Computed values

formula  space group  system  theory  V/N [Å3/atom]
rhombohedral ordered Cd0.4Hg0.2Zn0.4Te  R3m, #160  R3m chemical order, 20% hetero-pairs  Stillinger-Weber (force field)  31.5